{"compound": "O at the Σ5 (001) twist GB in fcc Ir", "system": "substituting on the most compressed Ir site, one solute atom per 0.74 nm²", "method": "r2SCAN", "remark": "this method missed its lab check; the solute relaxes over 1 Å off that site", "E_seg relative to a substitutional site in bulk Ir (negative if bound) [eV]": -0.13}